DFT results

Task: estimate the DD-RSH-CAM result for Ag on the Al site in wurtzite AlN.
Answer: transition level above valence band (+4/+1) 0.22 eV, transition level below conduction band (+4/+1) 6.25 eV, transition level above valence band (+1/0) 1.74 eV, transition level below conduction band (+1/0) 4.73 eV, transition level above valence band (0/-1) 2.30 eV and transition level below conduction band (0/-1) 4.17 eV

Q: What does r²SCAN with HSE06 band edges give for Mg on the Y site in O12 Y4 Zr3 in P-1, triclinic (Wyckoff site 2i, x = 0.3, y = 0.13, z = 0.61) (remark: further charges may be stable)?
A: The transition level above valence band (+2/0) is 0.88 eV, the transition level below conduction band (+2/0) is 4.95 eV, the transition level above valence band (0/-1) is 1.09 eV and the transition level below conduction band (0/-1) is 4.73 eV.

Q: What does DD-RSH-CAM give for Ag vacancy in Ag2CdSnS4 in I-42m (remark: further charges may be stable)?
A: The transition level above valence band (+1/-1) is 0.33 eV and the transition level below conduction band (+1/-1) is 1.41 eV.

Q: What does hybrid DFT (HSE06) give for C on the O site in Bi2 O6 Se1 in Ccce, orthorhombic (Wyckoff site 16i, x = 0.16, y = 0.18, z = 0.41)?
A: The transition level above valence band (+2/+1) is 1.79 eV, the transition level below conduction band (+2/+1) is 1.74 eV, the transition level above valence band (+1/0) is 2.09 eV and the transition level below conduction band (+1/0) is 1.44 eV.

Q: What does r²SCAN with HSE06 band edges give for O vacancy in Ba3(AsO4)2 in R-3m (site 18h at 0.16 0.84 0.57) (remark: further charges may be stable)?
A: The transition level above valence band (+2/0) is 2.43 eV and the transition level below conduction band (+2/0) is 3.85 eV.

Q: What does r²SCAN with HSE06 band edges give for Mg on the In site in Ag2 B1 In1 S4 in I-4, tetragonal?
A: The transition level above valence band (0/-1) is 0.11 eV and the transition level below conduction band (0/-1) is 2.04 eV.

Task: estimate the r²SCAN with HSE06 band edges result for Nb vacancy in Nb2Ir2GaSb in I-42d.
Answer: transition level above valence band (-2/-3) 0.81 eV and transition level below conduction band (-2/-3) 0.17 eV

Q: What does r²SCAN with HSE06 band edges give for Dy on the Tl site in Li5 O4 Tl1 in P4₂/nmc, tetragonal (remark: 4f levels left out)?
A: The transition level above valence band (+1/0) is 0.88 eV and the transition level below conduction band (+1/0) is 2.42 eV.

Q: What does DD-RSH-CAM give for F on the S site in Nd10 S19 in P4₂/n, tetragonal (on the 8g position, fractional coordinates 0.05, 0.15, 0.56) (remark: 4f levels left out)?
A: The transition level above valence band (+1/0) is 1.30 eV and the transition level below conduction band (+1/0) is 0.02 eV.

Q: What does hybrid DFT (HSE06) give for Sn on As's site in RhAs2 in P21/c (site 4e at 0.34 0.63 0.13)?
A: The transition level above valence band (0/-1) is 0.00 eV and the transition level below conduction band (0/-1) is 0.72 eV.

Task: estimate the DD-RSH-CAM result for O vacancy in Bi6O8S in R-3 (site 6c at 0 0 0.4) (remark: further charges may be stable; The perfect crystal gains by a distortion that a defect or a carrier set off in another calculation, so it is probably unstable at 0 K, and these numbers are for the undistorted form).
Answer: transition level above valence band (+2/0) 2.77 eV and transition level below conduction band (+2/0) 0.55 eV

Task: estimate the hybrid DFT (HSE06) result for the H interstitial in CaGeO₃ perovskite in Pnma, orthorhombic.
Answer: transition level above valence band (+1/0) 3.86 eV and transition level below conduction band (+1/0) 0.02 eV